DFT results

monoclinic CsPd4Sb4 [P2/m]
functional: r2SCAN+rVV10
mass per unit volume: 5.96 g/cm^3
decomposition energy (negative if stable): 161 meV/atom
cohesive energy: 3.64 eV per atom
density of states at the Fermi energy: 0.30 per eV per atom

NaBaSb [P4/nmm]
functional: r²SCAN
mass per unit volume: 4.39 g/cm^3
decomposition energy (negative if stable): 21 meV/atom
cohesive energy: 2.94 eV per atom

orthorhombic TiW2B4 [Immm]
functional: r²SCAN
mass per unit volume: 11.41 g/cm^3
decomposition energy (negative if stable): 8 meV/atom
cohesive energy: 7.17 eV per atom
density of states at the Fermi energy: 0.30 per eV per atom

CaRuSi3 [I4mm], no spin
functional: r²SCAN
mass per unit volume: 4.37 g/cm^3
cohesive energy: 4.97 eV per atom
density of states at the Fermi energy: 0.39 per eV per atom

tetragonal NdCoGe3 [I4mm]
functional: r²SCAN
mass per unit volume: 7.72 g/cm^3
decomposition energy (negative if stable): -14 meV/atom
density of states at the Fermi energy: 0.33 per eV per atom

monoclinic BaPbOI2 [C2/m]
functional: r2SCAN+rVV10
mass per unit volume: 6.07 g/cm^3
decomposition energy (negative if stable): 18 meV/atom
cohesive energy: 3.98 eV per atom

cubic lithium nitride (Li3N) [Pm-3m]
functional: r2SCAN+rVV10
mass per unit volume: 1.01 g/cm^3
decomposition energy (negative if stable): 15 meV/atom
cohesive energy: 2.86 eV per atom
experiment: Li3N (hexagonal, P6/mmm): density 1.27 g/cm³ (298 K)

Na2Bi3Te6 [R-3m]
functional: r²SCAN
mass per unit volume: 6.46 g/cm^3
decomposition energy (negative if stable): 56 meV/atom
cohesive energy: 2.53 eV per atom
density of states at the Fermi energy: 0.53 per eV per atom